Calculated properties

With DFT-r2SCAN, we obtain for Bi on Si's site next to Sb on Si's site in diamond cubic Si [Fd-3m] (net spin 1 μB at charge +1 and 0 μB at charge 0) (remark: it has rearranged away from the named sites; the pair isn't bound at some charges; from an extrapolated curve; such values missed their lab check) a ΔE_rel at q = 0, initial geometry q = +1 of 0.10 eV. With HISS, we obtain for Mn on Si's site in 3C-SiC [F-43m] (net spin 2 μB at charge +1 and 3 μB at charge 0) (remark: such values missed their lab check) a ΔE_rel at q = +1, initial geometry q = 0 of 0.32 eV, a HR factor, q = +1, starting at the q = 0 geometry of 4.6, an effective phonon frequency ħΩ for charge state +1 in the +1/0 configuration coordinate diagram of 60 meV, a ΔE_rel at q = 0, initial geometry q = +1 of 0.35 eV, a HR factor, q = 0, starting at the q = +1 geometry of 4.8 and an effective phonon frequency ħΩ for charge state 0 in the +1/0 configuration coordinate diagram of 66 meV.